Calculations on Pb2Ni3O9 [I23] with DFT (r2SCAN) (remark: the magnetic order is undecided) yield a net moment of 0.07 μB per atom.
With r2SCAN+rVV10, we obtain for Ba2TeF2 [I4/mmm, no. 139] a density of 5.54 g/cm³, an energy above competing phases of -21 meV/atom and a cohesive energy of 5.15 eV/atom.
With DFT (r2SCAN), we obtain for CsSrBr3 [Pnma] a density of 3.72 g/cm³, an energy above competing phases of -1 meV/atom and a cohesive energy of 3.59 eV/atom.
Calculations on LaCu3O6 [P4/mmm, no. 123] with DFT (r2SCAN) yield a density of 6.28 g/cm³, an energy above competing phases of 192 meV/atom, a cohesive energy of 4.53 eV/atom and a states at Fermi level of 0.55 per eV per atom.
Calculations on Mg3Mn2O5 [R-3m] with r2SCAN+U yield a largest atomic moment of 4.23 μB, a magnetisation of 0.00 T and a lead of parallel spins over the best other order of -47 meV per magnetic atom.
Calculations on Bi2Mg10Te7(100) [Imm2, no. 44] with r2SCAN+rVV10 yield a surface energy of 0.45 J/m².
Calculations on LuInF6 [Fm-3m, no. 225] with DFT (r2SCAN) yield a density of 4.52 g/cm³, an energy above competing phases of 41 meV/atom and a cohesive energy of 5.06 eV/atom.
With DFT (r2SCAN), we obtain for Sr2LaSbO6 [P21/c, no. 14] an energy of formation of -2.85 eV per atom.